Computed values

P migration by the interstitial mechanism in NbSi2 [P6222] (on the way P takes a site of Si and pushes that atom out, at the highest saddle for diffusion along [001], P next to 4 Si and 5 Nb, host Si displaced off the lattice sites) was studied in r2SCAN (remark: rough, from a coarse k-mesh), where its V_rel equals 15.1 Å³.
An O atom (bonded to 1 In and 2 Ga; 3.44 Å from the defect) at interstitial H (charge -1; as a hydroxyl; nearest metals Ga at 2.5 Å, Ga at 2.5 Å, Ga at 2.5 Å, Ga at 2.6 Å and In at 2.8 Å) in non-crystalline In-Ga oxide of metal composition In:Ga = 1:2 was studied in LAK on r2SCAN geometries (remark: such values missed their lab check; a learned potential made the glass; metals trap two of the electrons, and in HSE06 such forms are almost never as stable as charge +1; includes a lasting rearrangement of the glass), where its ¹⁷O QCC (C_Q) equals 4.68 MHz.
A chromium substitutional on silicon (Cr_Si) in sinoite (Si2N2O) (total spin moment of 1 μB in the +1 charge state and 2 μB in the 0 charge state) was studied in HSE06 (remark: such values missed their lab check), where its relaxation energy in charge state +1, from the equilibrium geometry of charge state 0 equals 0.80 eV, its Huang-Rhys parameter for charge state +1, from the relaxed geometry of charge state 0 equals 11, its effective vibrational energy ħΩ of the charge +1 state along the +1/0 configuration coordinate equals 58 meV, its relaxation energy in charge state 0, from the equilibrium geometry of charge state +1 equals 0.85 eV, its Huang-Rhys parameter for charge state 0, from the relaxed geometry of charge state +1 equals 12 and its effective vibrational energy ħΩ of the charge 0 state along the +1/0 configuration coordinate equals 60 meV.
Within rev-vdW-DF2, the CCHCHCCHC adsorbate on a Mo/Si-terminated (110) slab of tetragonal MoSi2 (remark: this method missed its lab check) is found to have an E_form using CH4 gas and H2 gas as references of 6.27 eV.
Within optB86b-vdW on r2SCAN geometries, Cd on Ta's site in TaSi2 [P6222] (remark: not checked against measurements) is found to have a Cd impurity formation energy, referenced to bulk Cd and bulk Ta of 4.32 eV.
Within HSE06 on r2SCAN geometries, an O atom (bonded to 3 In; 3.39 Å from the defect) at an O vacancy holding one H (charge -1; as H on metal; the missing O was bonded to 1 In, 1 Ga and 1 Zn; nearest metals Ga at 1.5 Å, In at 1.8 Å, Zn at 2.1 Å, In at 3.6 Å and In at 3.6 Å) in a-InGaZnO (In:Ga:Zn = 2:1:1) (remark: such values missed their lab check; a learned potential made the glass; it may ionize in a larger cell; metals trap two of the electrons, and in HSE06 such forms are almost never as stable as charge +1) is found to have a ¹⁷O QCC (C_Q) of 5.73 MHz.
An In atom (bonded to 6 O at 2.08 to 2.34 Å) in amorphous In-Zn oxide (In:Zn = 2:1) (defect-free, quenched sample 5) was studied in HSE06 on r2SCAN geometries (remark: such values missed their lab check, which had only other elements; a learned potential made the glass), where its quadrupole coupling constant C_Q of ¹¹⁵In equals 271 MHz.
A Zn atom (bonded to 3 O and 1 H; to 4 O without the defect; 1.67 Å from the defect) at an O vacancy holding two H (charge 0; as two H on metals; the missing O was bonded to 2 In and 2 Zn; nearest metals In at 2.0 Å, Zn at 2.1 Å, Zn at 2.2 Å, In at 2.9 Å and Ga at 3.1 Å) in a-InGaZnO (In:Ga:Zn = 1:1:4) was studied in LAK on r2SCAN geometries (remark: such values missed their lab check; a learned potential made the glass), where its nuclear quadrupole coupling constant C_Q of ⁶⁷Zn equals 29.1 MHz.